{"compound": "tetragonal YNbO4", "space_group": "I41/a", "measured": "density 5.7 g/cm³ (fergusonite, tetragonal, natural mineral)", "method": "BEEF-vdW", "theoretical density [g/cm3]": 5.30}
{"compound": "Au2InGa2Sn", "space_group": "P-4m2", "system": "(100) surface", "method": "r2SCAN+rVV10", "γ_surf [J/m2]": 0.83}
{"compound": "Cs7GdO5", "space_group": "P1", "method": "r2SCAN meta-GGA", "E_form [eV/atom]": -1.63}
{"compound": "WSe2 doped to 10^17.1 cm⁻³ with tantalum, grown at 600 °C in 10^−3.5 bar of hydrogen with the anion chemical potential a fraction 0.3 of the way from the anion-poor to the anion-rich limit, and subsequently annealed at 425 °C", "method": "r2SCAN", "remark": "in holes, at the solubility limit", "log₁₀(doping limit/cm⁻³)": 20.58}
{"compound": "sulvanite Cu3NbS4", "space_group": "P-43m", "method": "HSE06+D3", "theoretical smallest direct gap [eV]": 3.15, "theoretical density [g/cm3]": 4.31, "energy relative to competing phases [meV per atom]": 8}
{"compound": "YBeGe", "space_group": "P63/mmc", "system": "(0001) surface", "method": "r2SCAN+rVV10", "γ_surf [J/m2]": 1.98}
{"compound": "B-doped GeSi (50% Si, [B] = 10^19.2 cm⁻³) grown at 900 °C", "method": "HSE (25% exact exchange in Si, 33% in Ge) defect energies in mass action", "remark": "in holes, at the solubility limit", "log₁₀(doping limit/cm⁻³)": 18.55}
{"compound": "spinel MgSc2S4", "method": "r2SCAN meta-GGA", "net magnetic moment μ [Bohr magnetons per atom]": 0.00}